First-principles data

DFT-r2SCAN predicts that BEu3O9W in #173 has a calculated least direct gap of 0.44 eV and a calculated band gap with spin-orbit coupling of 0.42 eV.
r²SCAN+U gives CrO6Se2 in #14 a calculated least direct gap of 0.68 eV.
DFT-HSE06 predicts that ILaPo in #59 has a calculated least direct gap of 2.22 eV, a calculated band gap with spin-orbit coupling of 1.50 eV and a calculated least direct gap with spin-orbit coupling of 1.55 eV.
DFT-HSE06 gives Na3S6UY2 in #12 a calculated least direct gap of 1.19 eV.
DFT-HSE06 gives BPSe4 in #23 a calculated least direct gap of 1.88 eV and a calculated band gap with spin-orbit coupling of 1.82 eV.
DFT-HSE06 predicts that CCl2Eu2N2 in #12 has a calculated least direct gap of 3.20 eV.
DFT-HSE06 predicts that AgLi5S3 in #15 has a calculated least direct gap of 3.38 eV and a calculated band gap with spin-orbit coupling of 3.37 eV.
DFT-r2SCAN predicts that NdSmO2Cl2 in P4mm (remark: 4f levels left out) has a calculated least direct gap of 5.25 eV.